Simulation summary

[HSE06] BN in F-43m, No. 216, Si incorporated on the B sublattice paired with Si incorporated on the B sublattice (Si_B–Si_B), in its lowest form at each charge (remark: not checked against measurements): defect level E(+1/0) − Ev, hydrostatic strain with ΔV/V₀ = -1.5% = 4.407 eV, defect level E(+1/0) − Ev, hydrostatic strain with ΔV/V₀ = +1.5% = 4.358 eV, charge transition level ε(+1/0) relative to the VBM at -2% biaxial strain in the (001) plane, most favorable defect orientation = 4.298 eV, charge transition level ε(+1/0) relative to the VBM at +2% biaxial strain in the (001) plane, most favorable defect orientation = 4.134 eV, CTL (+1/0) from the valence band edge at -1% strain, [110] uniaxial loading, most favourable orientation = 4.325 eV, CTL (+1/0) from the valence band edge at +1% strain, [110] uniaxial loading, most favourable orientation = 4.319 eV
[HSE06] monoclinic ZrO2, C incorporated on the O sublattice paired with Ga incorporated on the Zr sublattice (C_O–Ga_Zr), in its lowest form at each charge (remark: its two charges lie on unlike sites or axes; not checked against measurements): defect level E(+1/-3) − Ev, hydrostatic strain with ΔV/V₀ = -1.5% = 3.535 eV, defect level E(+1/-3) − Ev, hydrostatic strain with ΔV/V₀ = +1.5% = 3.463 eV, (+1/-3) charge transition level above the VBM at -2% biaxial strain in the (001) plane = 3.538 eV, (+1/-3) charge transition level above the VBM at +2% biaxial strain in the (001) plane = 3.478 eV, (+1/-3) charge transition level above the VBM at -1% strain under uniaxial stress along [100] = 3.512 eV, (+1/-3) charge transition level above the VBM at +1% strain under uniaxial stress along [100] = 3.469 eV
[HSE06] monoclinic HfO2 in P21/c, La on Hf's site next to Nb on Hf's site, in its lowest form at each charge (remark: the supercell may bias an open shell's anisotropy; its two charges lie on unlike sites or axes; not checked against measurements): defect level E(0/-1) − Ev, hydrostatic strain with ΔV/V₀ = -1.5% = 4.045 eV, defect level E(0/-1) − Ev, hydrostatic strain with ΔV/V₀ = +1.5% = 3.983 eV, (0/-1) charge transition level above the VBM at +2% biaxial strain in the (001) plane = 3.860 eV, (0/-1) charge transition level above the VBM at -1% strain under uniaxial stress along [100] = 4.059 eV, (0/-1) charge transition level above the VBM at +1% strain under uniaxial stress along [100] = 3.949 eV
[HSE06] diamond-cubic Ge in Fd-3m, Au on Ge's site, in its lowest form at each charge (remark: the spin is unsure): defect level E(0/-1) − Ev, hydrostatic strain with ΔV/V₀ = -1.5% = 0.245 eV, defect level E(0/-1) − Ev, hydrostatic strain with ΔV/V₀ = +1.5% = 0.257 eV, CTL (0/-1) from the valence band edge at -1% strain, [110] uniaxial loading, most favourable orientation = 0.132 eV, CTL (0/-1) from the valence band edge at +1% strain, [110] uniaxial loading, most favourable orientation = 0.147 eV
[HSE06] Si-I, substitutional Pd paired with a H interstitial defect (Pd_Si–H_i), in its lowest form at each charge: defect level E(+1/0) − Ev, hydrostatic strain with ΔV/V₀ = -1.5% = 0.458 eV, defect level E(+1/0) − Ev, hydrostatic strain with ΔV/V₀ = +1.5% = 0.457 eV, CTL (+1/0) from the valence band edge at -1% strain, [110] uniaxial loading, most favourable orientation = 0.352 eV, CTL (+1/0) from the valence band edge at +1% strain, [110] uniaxial loading, most favourable orientation = 0.446 eV
[HSE06] wurtzite AlN in P63mc, Hf on Al's site next to Y on Al's site, in its lowest form at each charge (remark: its two charges lie on unlike sites or axes; not checked against measurements): defect level E(0/-1) − Ev, hydrostatic strain with ΔV/V₀ = -1.5% = 5.137 eV, defect level E(0/-1) − Ev, hydrostatic strain with ΔV/V₀ = +1.5% = 5.120 eV, (0/-1) charge transition level above the VBM at -2% biaxial strain in the (001) plane = 5.513 eV, (0/-1) charge transition level above the VBM at +2% biaxial strain in the (001) plane = 4.774 eV, CTL (0/-1) from the valence band edge at -1% strain, [100] uniaxial loading, most favourable orientation = 5.211 eV, CTL (0/-1) from the valence band edge at +1% strain, [100] uniaxial loading, most favourable orientation = 5.066 eV
[HSE06] α-Al2O3 in R-3c, Hf on Al's site next to Zr on Al's site, in its lowest form at each charge (remark: the supercell may bias an open shell's anisotropy; its two charges lie on unlike sites or axes; not checked against measurements): defect level E(0/-1) − Ev, hydrostatic strain with ΔV/V₀ = -1.5% = 6.867 eV, defect level E(0/-1) − Ev, hydrostatic strain with ΔV/V₀ = +1.5% = 6.705 eV, (0/-1) charge transition level above the VBM at -2% biaxial strain in the (001) plane = 6.505 eV, (0/-1) charge transition level above the VBM at +2% biaxial strain in the (001) plane = 6.816 eV, CTL (0/-1) from the valence band edge at -1% strain, [100] uniaxial loading, most favourable orientation = 6.719 eV, CTL (0/-1) from the valence band edge at +1% strain, [100] uniaxial loading, most favourable orientation = 6.749 eV
[HSE06] alpha-quartz SiO2 in P3221, No. 154, Mg incorporated on the Si sublattice paired with N incorporated on the O sublattice (Mg_Si–N_O), in its lowest form at each charge (remark: the supercell may bias an open shell's anisotropy; depends on the cell's size; not checked against measurements): defect level E(+2/+1) − Ev, hydrostatic strain with ΔV/V₀ = -1.5% = 2.081 eV, defect level E(+2/+1) − Ev, hydrostatic strain with ΔV/V₀ = +1.5% = 2.244 eV, (+2/+1) charge transition level above the VBM at -2% biaxial strain in the (001) plane = 2.075 eV, (+2/+1) charge transition level above the VBM at +2% biaxial strain in the (001) plane = 2.327 eV, CTL (+2/+1) from the valence band edge at -1% strain, [100] uniaxial loading, most favourable orientation = 2.151 eV, CTL (+2/+1) from the valence band edge at +1% strain, [100] uniaxial loading, most favourable orientation = 2.189 eV
[HSE06] ZrSiO4 in I41/amd, Y on Zr's site next to interstitial H, in its lowest form at each charge (remark: the pair may not be bound; not checked against measurements): defect level E(0/-2) − Ev, hydrostatic strain with ΔV/V₀ = -1.5% = 5.115 eV, defect level E(0/-2) − Ev, hydrostatic strain with ΔV/V₀ = +1.5% = 5.075 eV, (0/-2) charge transition level above the VBM at -2% biaxial strain in the (001) plane = 5.031 eV, (0/-2) charge transition level above the VBM at +2% biaxial strain in the (001) plane = 5.143 eV, CTL (0/-2) from the valence band edge at -1% strain, [100] uniaxial loading, most favourable orientation = 5.084 eV, CTL (0/-2) from the valence band edge at +1% strain, [100] uniaxial loading, most favourable orientation = 5.114 eV
[HSE06] cubic ZnS, Al incorporated on the Zn sublattice paired with Al incorporated on the Zn sublattice (Al_Zn–Al_Zn), in its lowest form at each charge (remark: the pair may not be bound; not checked against measurements): defect level E(+2/0) − Ev, hydrostatic strain with ΔV/V₀ = -1.5% = 3.009 eV, defect level E(+2/0) − Ev, hydrostatic strain with ΔV/V₀ = +1.5% = 3.048 eV, charge transition level ε(+2/0) relative to the VBM at -2% biaxial strain in the (001) plane, most favorable defect orientation = 2.925 eV, charge transition level ε(+2/0) relative to the VBM at +2% biaxial strain in the (001) plane, most favorable defect orientation = 2.950 eV, CTL (+2/0) from the valence band edge at -1% strain, [110] uniaxial loading, most favourable orientation = 2.971 eV, CTL (+2/0) from the valence band edge at +1% strain, [110] uniaxial loading, most favourable orientation = 3.001 eV
[HSE06] rhombohedral LaAlO3 in R-3c, Mg on Al's site next to a vacancy of O, in its lowest form at each charge (remark: rough, as the host's stress is far from linear; the supercell may bias an open shell's anisotropy; not checked against measurements): defect level E(+1/0) − Ev, hydrostatic strain with ΔV/V₀ = -1.5% = 3.645 eV, defect level E(+1/0) − Ev, hydrostatic strain with ΔV/V₀ = +1.5% = 3.649 eV, (+1/0) charge transition level above the VBM at +2% biaxial strain in the (001) plane = 3.561 eV, CTL (+1/0) from the valence band edge at -1% strain, [100] uniaxial loading, most favourable orientation = 3.559 eV, CTL (+1/0) from the valence band edge at +1% strain, [100] uniaxial loading, most favourable orientation = 3.591 eV
[HSE06] zinc-blende InP in F-43m, C on P's site next to C on P's site, in its lowest form at each charge (remark: the pair may not be bound): defect level E(+2/-2) − Ev, hydrostatic strain with ΔV/V₀ = -1.5% = 0.731 eV, defect level E(+2/-2) − Ev, hydrostatic strain with ΔV/V₀ = +1.5% = 0.860 eV, charge transition level ε(+2/-2) relative to the VBM at -2% biaxial strain in the (001) plane, most favorable defect orientation = 0.652 eV, charge transition level ε(+2/-2) relative to the VBM at +2% biaxial strain in the (001) plane, most favorable defect orientation = 0.760 eV, CTL (+2/-2) from the valence band edge at -1% strain, [110] uniaxial loading, most favourable orientation = 0.725 eV, CTL (+2/-2) from the valence band edge at +1% strain, [110] uniaxial loading, most favourable orientation = 0.787 eV